Task: estimate the r²SCAN result for orthorhombic intermetallic Rh5Ga2Sn [Pbam].
Answer: ρ_calc 10.98 g/cm³, energy relative to competing phases 43 meV per atom, cohesive energy (E_coh) 4.98 eV per atom and total DOS at the Fermi energy 0.63 per eV per atom

Task: estimate the r²SCAN+rVV10 result for monoclinic Bi3BrS4 [C2/m].
Answer: ρ_calc 6.89 g/cm³, energy relative to competing phases 10 meV per atom and cohesive energy (E_coh) 3.20 eV per atom

Q: What does r²SCAN give for monoclinic potassium gold sulfide KAuS2 [C2/m]?
A: The ρ_calc is 4.47 g/cm³, the energy relative to competing phases is 42 meV per atom and the cohesive energy (E_coh) is 3.21 eV per atom.

Task: estimate the r²SCAN+U+rVV10 result for monoclinic manganese vanadium oxide MnVO4 [C2/m].
Answer: ρ_calc 3.99 g/cm³ and energy relative to competing phases 50 meV per atom

Task: estimate the r²SCAN+rVV10 result for rhombohedral ruthenium vanadium fluoride RuVF6 [R-3].
Answer: ρ_calc 4.65 g/cm³, energy relative to competing phases 7 meV per atom and cohesive energy (E_coh) 4.70 eV per atom

Q: What does r²SCAN give for rhombohedral nickel lead bismuth sulfide Ni3PbBiS2 [R-3m]?
A: The ρ_calc is 8.81 g/cm³, the cohesive energy (E_coh) is 3.89 eV per atom and the total DOS at the Fermi energy is 0.27 per eV per atom.

Task: estimate the r²SCAN+U result for CrBrF2 [I41/amd].
Answer: ρ_calc 3.61 g/cm³ and energy relative to competing phases 34 meV per atom

Q: What does r²SCAN give for KPrSiSe4 [P21]?
A: The ρ_calc is 4.22 g/cm³ and the energy relative to competing phases is -43 meV per atom.
In the lab, KPrSiSe4 (phase not stated) shows a density of 4.357 g/cm³ (single crystal, monoclinic, calculated from X-ray cell).

Q: What does r²SCAN+rVV10 give for Cs2BiInI6 [Fm-3m]?
A: The ρ_calc is 4.67 g/cm³, the energy relative to competing phases is 40 meV per atom and the cohesive energy (E_coh) is 2.56 eV per atom.

Task: estimate the r²SCAN+U result for monoclinic sodium cobalt oxide Na3Co2O5 [C2].
Answer: ρ_calc 4.51 g/cm³ and energy relative to competing phases 47 meV per atom

Task: estimate the r²SCAN result for monoclinic CaCrO4Si [C2/c].
Answer: ρ_calc 3.53 g/cm³ and cohesive energy (E_coh) 5.90 eV per atom

Q: What does r²SCAN+rVV10 give for orthorhombic SSeW [Pnma]?
A: The ρ_calc is 8.35 g/cm³, the energy relative to competing phases is 2 meV per atom and the cohesive energy (E_coh) is 5.49 eV per atom.

Task: estimate the r²SCAN result for tetragonal cesium silver hydride CsAgH2 [I4/mcm].
Answer: ρ_calc 4.34 g/cm³, energy relative to competing phases 10 meV per atom and cohesive energy (E_coh) 2.18 eV per atom

Task: estimate the r²SCAN+rVV10 result for tetragonal AcBiPo [I4/mmm].
Answer: ρ_calc 9.82 g/cm³, cohesive energy (E_coh) 4.20 eV per atom and total DOS at the Fermi energy 0.226 per eV per atom

Q: What does r²SCAN give for tetragonal sodium silver sulfide NaAgS [P4/nmm]?
A: The ρ_calc is 4.59 g/cm³, the energy relative to competing phases is 15 meV per atom and the cohesive energy (E_coh) is 3.03 eV per atom.

Task: estimate the r²SCAN result for tetragonal barium mercury bismuth fluoride BaHgBiF [P4/nmm].
Answer: ρ_calc 8.73 g/cm³, energy relative to competing phases 49 meV per atom, cohesive energy (E_coh) 3.24 eV per atom and total DOS at the Fermi energy 0.16 per eV per atom

Task: estimate the r²SCAN+U result for Li2FeO3 [Cmc21].
Answer: ρ_calc 3.10 g/cm³ and energy relative to competing phases 143 meV per atom

Task: estimate the r²SCAN result for orthorhombic vanadium chromium silicide V3CrSi8 [C222] (no spin).
Answer: ρ_calc 4.84 g/cm³, cohesive energy (E_coh) 4.94 eV per atom and total DOS at the Fermi energy 0.47 per eV per atom

Task: estimate the r²SCAN result for orthorhombic copper oxide Cu3O4 [Pnnm].
Answer: ρ_calc 5.38 g/cm³, energy relative to competing phases 51 meV per atom, cohesive energy (E_coh) 3.89 eV per atom and total DOS at the Fermi energy 0.20 per eV per atom

Q: What does r²SCAN give for hexagonal scandium beryllium germanide Sc6Be16Ge7 [P-6]?
A: The ρ_calc is 4.02 g/cm³, the energy relative to competing phases is 62 meV per atom, the cohesive energy (E_coh) is 4.23 eV per atom and the total DOS at the Fermi energy is 0.31 per eV per atom.

Task: estimate the r²SCAN result for rhombohedral lithium scandium oxide Li3ScO3 [R-3c].
Answer: ρ_calc 2.73 g/cm³, energy relative to competing phases 146 meV per atom and cohesive energy (E_coh) 5.03 eV per atom

Q: What does r²SCAN give for monoclinic lanthanum gold arsenide LaAuAs2 [P2_1/m]?
A: The ρ_calc is 8.82 g/cm³, the energy relative to competing phases is 4 meV per atom, the cohesive energy (E_coh) is 4.21 eV per atom and the total DOS at the Fermi energy is 0.10 per eV per atom.

Task: estimate the r²SCAN result for monoclinic cesium potassium beryllium oxide CsKBe2O3 [C2/m].
Answer: ρ_calc 3.13 g/cm³, energy relative to competing phases 28 meV per atom and cohesive energy (E_coh) 4.79 eV per atom

Task: estimate the r²SCAN result for Al2MnO4 spinel [Fd-3m].
Answer: ρ_calc 4.17 g/cm³, energy relative to competing phases -27 meV per atom and cohesive energy (E_coh) 6.04 eV per atom
In experiments on it, the density is 4.078 g/cm³ (galaxite, spinel, 298 K, X-ray diffraction).

Task: estimate the r²SCAN result for cubic perovskite F3RbSr.
Answer: ρ_calc 3.62 g/cm³, energy relative to competing phases 78 meV per atom and cohesive energy (E_coh) 4.65 eV per atom

Q: What does r²SCAN give for monoclinic cesium silver oxide Cs2AgO [C2/m]?
A: The ρ_calc is 4.77 g/cm³, the energy relative to competing phases is 109 meV per atom and the cohesive energy (E_coh) is 2.50 eV per atom.

Q: What does r²SCAN give for chalcopyrite AlCuTe2?
A: The ρ_calc is 5.24 g/cm³, the energy relative to competing phases is -46 meV per atom and the cohesive energy (E_coh) is 3.43 eV per atom.
Experiment gives AlCuTe2 (I-42d) a density of 5.5 g/cm³ (chalcopyrite).

Q: What does PBE give for cubic intermetallic NbNiGa [F-43m]?
A: The ρ_calc is 7.72 g/cm³, the energy relative to competing phases is -12 meV per atom and the cohesive energy (E_coh) is 5.16 eV per atom.

Q: What does r²SCAN give for La2Pt2SiAs [P-3m1]?
A: The ρ_calc is 9.48 g/cm³, the cohesive energy (E_coh) is 5.79 eV per atom and the total DOS at the Fermi energy is 0.56 per eV per atom.

Task: estimate the r²SCAN result for rhombohedral intermetallic Li9Sr2Ga8 [R-3m].
Answer: ρ_calc 3.90 g/cm³, energy relative to competing phases 90 meV per atom, cohesive energy (E_coh) 2.44 eV per atom and total DOS at the Fermi energy 0.32 per eV per atom

Q: What does r²SCAN+rVV10 give for tetragonal BiBrO2Pb [I4mm]?
A: The ρ_calc is 8.69 g/cm³, the energy relative to competing phases is 12 meV per atom and the cohesive energy (E_coh) is 3.94 eV per atom.

Q: What does r²SCAN give for NaCrSnO4 [Pm]?
A: The ρ_calc is 4.73 g/cm³, the energy relative to competing phases is 71 meV per atom and the cohesive energy (E_coh) is 4.78 eV per atom.